Computed values

At the RPBE on rescaled r²SCAN geometries level, an interstitial O atom in trigonal divanadium nitride [P-31m, #162] (in equilibrium with H2O and H2 at 1 bar each, compound phases excluded) (remark: not checked against measurements) shows a common logarithm of the equilibrium O-to-host atom ratio in solid solution at 100 °C of -9.9, a common logarithm of the equilibrium O-to-host atom ratio in solid solution at 400 °C of -6.5 and a common logarithm of the equilibrium O-to-host atom ratio in solid solution at 800 °C of -4.8.
According to r²SCAN+rVV10 on rescaled r²SCAN geometries, an interstitial O atom in trigonal tantalum hemicarbide [P-3m1, #164] (at 1 bar O2, assuming no compound formation) (remark: not checked against measurements; beyond the dilute limit, so only a formal value) has a common logarithm of the equilibrium O-to-host atom ratio in solid solution at 100 °C of 26.6, a common logarithm of the equilibrium O-to-host atom ratio in solid solution at 400 °C of 12.5 and a common logarithm of the equilibrium O-to-host atom ratio in solid solution at 800 °C of 6.1.